{"compound": "reaction NiCp(NO)* → Ni(NO)* + (Cp)* on Ni-terminated δ-Ni2Si(100) (axes b < a < c) precovered with 7.6 H per nm²", "system": "simulation cell of 1.05 nm² in the surface plane", "method": "harmonic transition-state theory on rev-vdW-DF2", "remark": "this method missed its lab check on clean surfaces' barriers; the layer rearranges into a higher form than its reference, and a lower one may exist; the barrier may be too high, as the path starts above the reactants' lowest state; may be too fast, as any rise to the separated fragments isn't counted", "log10 of the forward rate constant in s⁻¹ (200 °C)": -3.0, "log10 of the forward rate constant in s⁻¹ (300 °C)": -0.3, "log10 of the forward rate constant in s⁻¹ (400 °C)": 1.7}
{"compound": "4H-SiC (space group P6₃mc) with 1.56% of the Si atoms replaced by In (7.6×10²⁰ cm⁻³)", "system": "periodic neutral impurity centers of 3m symmetry, hexagonal site with a first shell of 4 C, pristine r2SCAN lattice vectors, non-SOC calculation", "method": "LAK on r²SCAN geometries", "remark": "not checked against measurements; another form is close in energy, and other methods may prefer it; its carriers are neither clearly free nor bound; the valence band edge is ill-defined", "shift on doping of the lowest level into which the valence band edge splits (minority spin) [eV]": -0.177, "spectral weight of the lowest level into which the valence band edge splits (minority spin) [%]": 48, "shift on doping of the second-lowest level into which the valence band edge splits (minority spin) [eV]": 0.230, "spectral weight of the second-lowest level into which the valence band edge splits (minority spin) [%]": 50}
{"compound": "interstitial H atom near the interface of a SiO2 layer on Si(111)", "system": "depth 0.1 Å in amorphous SiO2 measured from interface 1, 2 Si bonds in the +1 charge state, 1 Si bonds in the -1 charge state, EF at VBM(Si), chemical potential from isolated H2", "method": "HISS", "remark": "one site in one model; not checked against measurements", "formation energy (charge +1) [eV]": 0.17, "formation energy (charge 0) [eV]": 1.04, "formation energy (charge -1) [eV]": 2.06}
{"compound": "reaction Ir(MeCp)(cod)* + O* → Ir(cyclo[CH2CH2CHCHCH2CHCHCH])(MeCp)* + OH* on Ir(100)", "system": "cod: 1,5-cyclooctadiene", "method": "optB88-vdW//rev-vdW-DF2", "remark": "this method puts whole depositions too far uphill; an adsorbate's ring lies on the surface, and has nearly left its metal; close to its periodic image, so may depend on the cell's size", "reaction energy (each species adsorbed separately) [eV]": -3.18}
{"compound": "InAl3P4", "space_group": "P-43m", "system": "interstitial Au, an ordered alloy", "method": "HSE06", "remark": "a lower state may be missing; this method missed its lab check on levels", "zero phonon line (hole capture at charge 0) [eV]": 1.79, "relaxation energy (hole capture at charge 0) [eV]": 0.46, "mean phonon energy (hole capture at charge 0) [meV]": 28, "lower bound on the Huang Rhys factor (hole capture at charge 0)": 16.5, "classical barrier to nonradiative capture (hole capture at charge 0) [eV]": 0.97, "emission peak if radiative (hole capture at charge 0) [eV]": 1.33}
{"compound": "C", "space_group": "Fd-3m", "system": "O on C's site next to a vacancy of C, charge +1, spin 1/2, about Cs symmetry, nucleus: C with 3 C at 1.49 to 1.51 Å, with the most spin, mean of 2 alike", "method": "DD-PBE0 on HSE06 geometries", "remark": "may be spin-contaminated", "isotropic ¹³C hyperfine coupling a [MHz]": 189, "axial ¹³C hyperfine coupling b (A∥ = a + 2b) [MHz]": 59.3, "net spin on the atom (in its Voronoi cell) [electrons]": 0.561}
{"compound": "indium zinc oxide (amorphous, 1 In per 3 Zn)", "system": "Zn atom (neighbours O at 1.93, 1.94 and 2.00 Å; H at 1.61 Å; nearest metal Zn at 2.51 Å; 1.61 Å from the defect) at an O vacancy holding one H (charge 0; as H on metal; the missing O was bonded to 1 In and 3 Zn; nearest metals Zn at 1.6 Å, In at 2.1 Å, Zn at 2.1 Å, Zn at 2.1 Å and Zn at 3.1 Å)", "method": "HSE06 on r²SCAN geometries", "remark": "not checked against measurements; a learned potential made the glass; it may ionize in a larger cell; the isotropic part lacks core polarization; this form is never the stable one in HSE06", "isotropic ⁶⁷Zn hyperfine coupling [MHz]": 19.4, "principal ⁶⁷Zn hyperfine value (smallest in size) [MHz]": 16.1, "principal ⁶⁷Zn hyperfine value (middle in size) [MHz]": 18.1, "principal ⁶⁷Zn hyperfine value (largest in size) [MHz]": 24.0}
{"compound": "Si0.5Ge0.5(100)-(2×1), with one H on each dimer atom", "system": "band of the Ge-H stretch of GeH bonded to three Si (one mode per cell) at the reacting site after the step Si-H* + Hf(NEtMe)4 → Si-Hf(NEtMe)3* + HNEtMe, 1.2 nm² cell", "method": "rev-vdW-DF2", "remark": "one random arrangement of the alloy; the product may have lower forms", "mean length of the stretching bonds [Å]": 1.559}
{"compound": "amorphous mixed oxide of indium, gallium and zinc in the atomic proportions 3:1:1", "system": "Ga atom (bonded to 4 O at 1.81 to 1.94 Å), non-defective cell, melt-quench realization 7", "method": "LAK on r²SCAN geometries", "remark": "such values missed their lab check; a learned potential made the glass", "quadrupole coupling C_Q of ⁷¹Ga [MHz]": 26.9}
{"compound": "HfN", "space_group": "Fm-3m, #225", "system": "freestanding (110) thin film (t = 1.75 nm), 11-atomic-layer-thick film", "method": "r²SCAN", "remark": "magnetic here, unlike the bulk, perhaps spuriously", "density of states at the Fermi level [states/(eV atom)]": 0.315}
{"compound": "F/AlN(0001) at θ = 0.75 F per surface Al", "system": "C atom (bonded to 3 H and N; C-N 1.50 Å) of intact adsorbed HNMe2, coverage 1.00 × 10¹⁴ cm⁻²", "method": "PBEsol ΔSCF on r²SCAN+rVV10 geometries", "remark": "not checked against measurements; the slab has an unscreened polarization field; a bond of the surface opens", "core-level C 1s binding-energy shift (relative to C bonded to 3 H and N in gaseous HNMe2) [eV]": -0.38}
{"compound": "P6_3mc ZnO with a substitutional Ta_Zn concentration of 5.9×10²⁰ cm⁻³ (1.39% of Zn sites)", "system": "neutral impurities periodically arranged on sites of 3m symmetry, undoped crystal's r2SCAN cell dimensions, no spin-orbit interaction", "method": "TASK on r²SCAN geometries", "remark": "not checked against measurements; another form is close in energy, and other methods may prefer it", "shift on doping of the lowest level into which the conduction band edge splits [eV]": -0.833, "spectral weight of the lowest level into which the conduction band edge splits [%]": 29, "shift on doping of the second-lowest level into which the conduction band edge splits [eV]": 0.359, "spectral weight of the second-lowest level into which the conduction band edge splits [%]": 66}
{"compound": "θ-Al2O3", "space_group": "C2/m, #12", "system": "vacancy–vacancy complex (V_O–V_O), charge -1, spin 1/2, on the O site with 3 Al at a mean 1.83 Å and the O site with 3 Al at a mean 1.79 Å, about C1 symmetry, nucleus: Al with 4 O at 1.89 to 2.07 Å, with the most spin", "method": "DD-PBE0 on HSE06 geometries", "quadrupole coupling eQVzz/h of ²⁷Al [MHz]": -9.62, "net spin on the atom (in its Voronoi cell) [electrons]": 0.217}
{"compound": "ordered Ga0.875Al0.125As", "space_group": "F-43m, #216", "system": "Fe interstitial defect (Fe_i), ordered phase of the alloy, optimal growth conditions for incorporation, Fe chemical potential 0 eV relative to its elemental reference", "method": "r²SCAN with HSE06 band edges", "remark": "a lower state may be missing; not checked against measurements", "formation energy with Fermi level at valence band top (charge +2) [eV]": 1.47, "formation energy with Fermi level at valence band top (charge +1) [eV]": 1.59, "formation energy with Fermi level at valence band top (charge 0) [eV]": 2.63, "formation energy with Fermi level in mid gap [eV]": 2.33}
{"compound": "amorphous mixed oxide of indium, gallium and zinc in the atomic proportions 3:2:1", "system": "O atom (neighbours Ga at 1.84 Å (which has 4 O), Ga at 2.08 Å (6 O), In at 2.13 Å (4 O), In at 2.39 Å (6 O)), non-defective cell, melt-quench realization 5", "method": "HSE06 ΔSCF on r²SCAN geometries", "remark": "not checked against measurements; a learned potential made the glass", "core-level O 1s binding-energy shift (relative to its element's mean in the defect-free film) [eV]": 0.60}
{"compound": "monoclinic ZrO2", "space_group": "P21/c, #14", "system": "As on the O site (As_O), 3-fold O site, q = +5, relaxed to an off-site As_i–V_O-like geometry", "method": "HSE06 (partly with r²SCAN force constants) + T-matrix", "remark": "not checked against measurements; the defect's scattering is probably a little low; a charged defect's resonance can depend on the cell's size; the host's anharmonic force constants fit less well than usual", "lowest resonant phonon-scattering frequency (sharp or broad, from the scattering phase shifts) [THz]": 2.0}